We ran hybrid DFT (HSE06) on Pt3RhCu2Al6 (I4mm) (-2% biaxial strain in the (001) plane) and found that its electronic density of states near the Fermi level (within about 0.4 eV) is 0.278 states/eV per atom, its E_strained − E_unstrained is 6.979 meV atom⁻¹ and its average in-plane stress (σxx + σyy)/2 (tensile > 0) is -3.758 GPa.
When ordered InAs0.4P0.6 (R3m) is calculated with PET-MAD-S 1.6 (machine-learned potential), the lowest zone-centre optic mode frequency (negative when imaginary) is 34.37 cm^-1.
When Al2PAsO8 (Cmmm) is calculated with DFT (r2SCAN) (remark: without LO-TO splitting), the top zone-centre optical mode is 894 cm^-1.
When TiMoN2 (P-6) is calculated with PET-OMAD-S (machine-learned potential), the elastic stiffness c44 is 159.5 GPa, the Poisson's ratio (Voigt–Reuss–Hill average) is 0.280, the longitudinal sound velocity vl (polycrystalline) is 8.255 km s⁻¹, the aggregate shear-wave velocity VS is 4.562 km s⁻¹ and the Debye temperature (elastic) is 695.3 K.
When LaYNiCu (Amm2) is calculated with DFT (LDA) (remark: doubtful), the average vF is 2.962 10⁵ m/s.
We ran r2SCAN+SOC on Ga7P5As2 (R3m) (remark: doubtful: it includes the strain energy of another functional's geometry) and found that its ΔHf is -0.50 eV/atom.
When CaBi2HfO6 (R3) (-1.2% biaxial strain in the (0001) plane) is calculated with MN15, the calculated minimum vertical band gap is 6.050 eV, the E_strained − E_unstrained is 3.079 meV atom⁻¹ and the average in-plane stress (σxx + σyy)/2 (tensile > 0) is -2.807 GPa.
We ran DFT (LDA) on InMnO3 (P63/mmc) (at 3 GPa) and found that its magnetic moment is 0.71 μB/atom.
When HfSn2S6 (R-3) (at 2 GPa) is calculated with rVV10 (remark: without LO-TO splitting), the top zone-centre optical mode is 322 cm^-1.
We ran PET-OMAD-S (machine-learned potential) on Ca2CuSi (Fm-3m) and found that its Hill-averaged shear modulus GH is 22.09 GPa, its E_Hill is 57.60 GPa, its elastic stiffness c11 is 58.94 GPa, its elastic stiffness c12 is 44.00 GPa, its elastic stiffness c44 is 43.85 GPa and its Poisson's ratio (Voigt–Reuss–Hill average) is 0.304.
We ran HSE06+D3(BJ) on Hf2PtS5Se (P3m1) (+2% uniaxial strain along [1-100], other dimensions held) and found that its calculated minimum vertical band gap is 1.925 eV, its E_strained − E_unstrained is 4.392 meV atom⁻¹ and its uniaxial stress (tension positive) is 3.419 GPa.
We ran DFT (PBEsol) on Ge6S2Te3Se (Cm) and found that its cell volume per atom is 23.3 Å^3/atom.